According to PBEsol on HSE06 geometries, B$_{C}$-Vac$_{C}$ in 3C-SiC in F-43m (3C polytype, charge 0, spin 1/2, about Cs symmetry, nucleus: C with 4 Si at 1.86 to 1.89 Å, 3.56 Å from the atom with the most spin, mean of 2 alike) (remark: not a gapped ground state in this method) has an A$_{iso}$(¹³C) of 9.06 MHz, a ¹³C anisotropic hyperfine parameter b (A∥ = a + 2b) of 1.52 MHz and a local spin population from Voronoi analysis of 0.016 electrons. At the DD-PBE0 on HSE06 geometries level, a Li$_{C}$ center in cubic diamond (C) (charge 0, spin 3/2, about C3v symmetry, nucleus: C with 3 C at 1.49 Å and 1 Li at 1.78 Å, 2.93 Å from the atom with the most spin, mean of 3 alike) shows an A$_{iso}$(¹³C) of 32.2 MHz, a ¹³C anisotropic hyperfine parameter b (A∥ = a + 2b) of 17.7 MHz and a local spin population from Voronoi analysis of 0.430 electrons.